compound; theory; result
4H polytype of SiC containing 10^18.65 Al dopant atoms/cm³ after growth at 1700 °C with anion share 1; VASP (PBEsol with hybrid band edges); "log10 hole carrier concentration (cm-3) 16.36; log10 of the compensating charge density in cm⁻³ 14.53; supersaturation in energy terms -0.687 eV"
SnSe:Na ([Na] = 10^15.4 cm⁻³, growth temperature 450 °C, anion share 0.2); VASP (PBEsol with hybrid band edges); "log10 hole carrier concentration (cm-3) 16.84; log10 of the compensating charge density in cm⁻³ 14.83; log10 of the solubility limit in cm⁻³ 19.52; supersaturation in energy terms -0.820 eV"
CuI with 20% CuBr, doped with 10^16.5 cm⁻³ Li, grown at 350 °C with anion share 1; HSE (33% exact exchange) defect energies in mass action; "log10 hole carrier concentration (cm-3) 20.66; log10 of the compensating charge density in cm⁻³ 13.5"
CuGaSe2 doped to 10^19 cm⁻³ with lithium and prepared at a growth temperature of 850 °C, a copper share of 1 and an anion share of 1; VASP (PBEsol with hybrid band edges); "log10 hole carrier concentration (cm-3) 18.38; log10 of the compensating charge density in cm⁻³ 20.37; supersaturation in energy terms -0.641 eV"
Si, doped with 10^18 cm⁻³ Al, grown at 700 °C; VASP (PBEsol with hybrid band edges); "log10 hole carrier concentration (cm-3) 17.93; acceptor level above the valence band maximum 0.0327 eV; supersaturation in energy terms -0.0602 eV"
WSe2, doped with 10^20.1 cm⁻³ Nb, grown at 1100 °C with anion share 0.6; our DFT code (r2SCAN); "log10 hole carrier concentration (cm-3) 20.10; acceptor level above the valence band maximum 0.0823 eV; log10 of the solubility limit in cm⁻³ 21.08; supersaturation in energy terms -0.617 eV"
Ga-doped Ge (10^19.8 cm⁻³) grown at 820 °C; VASP (PBEsol with hybrid band edges); "log10 hole carrier concentration (cm-3) 19.80; log10 of the compensating charge density in cm⁻³ 12.18; log10 of the solubility limit in cm⁻³ 20.60; supersaturation in energy terms -0.500 eV"
Ge–25% Si alloy with aluminum doping of 10^19.4 cm⁻³, grown at 850 °C under a hydrogen partial pressure of 10^−1.5 bar and post-annealed at 650 °C; our DFT code (r2SCAN); "log10 hole carrier concentration (cm-3) 19.40; acceptor level above the valence band maximum 0.0137 eV; supersaturation in energy terms -0.521 eV"
GaAs, doped with 10^18.5 cm⁻³ Zn, grown at 400 °C with anion share 0.67; VASP (PBEsol with hybrid band edges); "log10 hole carrier concentration (cm-3) 18.50; acceptor level above the valence band maximum 0.0223 eV; supersaturation in energy terms -0.165 eV"
germanium grown at 900 °C with gallium and tin doping concentrations of 10^19.8 and 10^20.7 cm⁻³; VASP (PBEsol with hybrid band edges); "log10 hole carrier concentration (cm-3) 19.80; log10 of the compensating charge density in cm⁻³ 12.51; log10 of the solubility limit in cm⁻³ 20.67; supersaturation in energy terms -0.220 eV"
BP, doped with 10^18.5 cm⁻³ Be, grown at 1000 °C with anion share 0 and 10^−1 bar of hydrogen, annealed at 600 °C; VASP (PBEsol); "log10 hole carrier concentration (cm-3) 18.28; supersaturation in energy terms -0.334 eV"
ZnTe:Li ([Li] = 10^17.65 cm⁻³, growth temperature 680 °C, anion share 1); HSE (33% exact exchange) defect energies with mass action; "log10 hole carrier concentration (cm-3) 17.58; log10 of the solubility limit in cm⁻³ 19.60; supersaturation in energy terms -0.590 eV"
zinc-doped GaAs with a dopant concentration of 10^20.7 cm⁻³, annealed at 425 °C after growth at 1000 °C, an anion share of 0.7 and a hydrogen partial pressure of 10^−1.5 bar; our DFT code (r2SCAN); "log10 hole carrier concentration (cm-3) 20.70; log10 of the compensating charge density in cm⁻³ 17.69; log10 of the solubility limit in cm⁻³ 20.83"
GaSe, doped with 10^17.4 cm⁻³ Cd, grown at 900 °C with anion share 0.98 and 10^−2.5 bar of hydrogen; HSE06 defect energies in mass-action equilibrium; "log10 hole carrier concentration (cm-3) 16.02; log10 of the compensating charge density in cm⁻³ 15.03"
Si with 14% Ge, doped with 10^19.5 cm⁻³ Ga, grown at 800 °C; our DFT code (r2SCAN); "log10 hole carrier concentration (cm-3) 19.50; supersaturation in energy terms -0.256 eV"
500 °C-annealed GaAs with a GaP content of 50% and magnesium doping of 10^18.1 cm⁻³ (growth conditions: 1000 °C, anion share 0.8, 10^−2 bar hydrogen); our DFT code (r2SCAN); "log10 hole carrier concentration (cm-3) 18.02; acceptor level above the valence band maximum 0.0300 eV; supersaturation in energy terms -0.683 eV"
CuGaO2 doped to 10^20.7 cm⁻³ with lithium and prepared at a growth temperature of 1100 °C, a copper share of 1 and an anion share of 0.55; VASP (PBEsol); "log10 hole carrier concentration (cm-3) 20.49; log10 of the compensating charge density in cm⁻³ 17.18"
SnSe:Tl ([Tl] = 10^17.5 cm⁻³, growth temperature 450 °C, anion share 1); our DFT code (r2SCAN); "log10 hole carrier concentration (cm-3) 19.88; log10 of the compensating charge density in cm⁻³ 12.94; supersaturation in energy terms -0.648 eV"
GaSb, doped with 10^16.4 cm⁻³ Zn, grown at 600 °C with anion share 0.2 and 10^−1 bar of hydrogen, annealed at 400 °C; VASP (PBEsol with hybrid band edges); "log10 hole carrier concentration (cm-3) 18.50; acceptor level above the valence band maximum 0.0107 eV; log10 of the compensating charge density in cm⁻³ 15.16; log10 of the solubility limit in cm⁻³ 20.09; supersaturation in energy terms -0.959 eV"
InP, doped with 10^18.45 cm⁻³ Zn, grown at 600 °C with anion share 0.45 and 10^−1 bar of hydrogen, annealed at 550 °C; our DFT code (r2SCAN); "log10 hole carrier concentration (cm-3) 18.37; log10 of the compensating charge density in cm⁻³ 14.57; supersaturation in energy terms -0.232 eV"
Si, doped with 10^20.25 cm⁻³ Ga, grown at 900 °C; VASP (PBEsol); "log10 hole carrier concentration (cm-3) 20.25; log10 of the compensating charge density in cm⁻³ 14.42"
GaP:Zn ([Zn] = 10^19.7 cm⁻³, growth temperature 1000 °C, anion share 0.6); our DFT code (r2SCAN); "log10 hole carrier concentration (cm-3) 19.70; log10 of the compensating charge density in cm⁻³ 15.08; supersaturation in energy terms -0.374 eV"
BP, doped with 10^19 cm⁻³ Be, grown at 1100 °C with anion share 0.35; HSE (25% exact exchange, 33% in cubic BN) defect energies in mass action; "log10 hole carrier concentration (cm-3) 18.73; log10 of the solubility limit in cm⁻³ 18.99; supersaturation in energy terms 0.00458 eV"
SnS, doped with 10^19.5 cm⁻³ K, grown at 650 °C with anion share 1; VASP (PBEsol with hybrid band edges); "log10 hole carrier concentration (cm-3) 19.83; acceptor level above the valence band maximum 0.00140 eV; log10 of the compensating charge density in cm⁻³ 14.72; supersaturation in energy terms -0.123 eV"